1. Si(100)-(2×1), with one H on each dimer atom, etch step I(g) → I (on its neighbour Si and a further Si), with the surface's Si-Si parted (the first reaction of I• near the Si-Si back bond of (*Si)2(*SiH)SiI), 1.18 nm² cell: HSE06-D3(BJ)//r²SCAN+rVV10 with a ωB97M-V cluster correction (remark: not checked against measurements; without the halogen atom's spin-orbit coupling) reaction energy with the separated reactants as the zero of energy -0.23 eV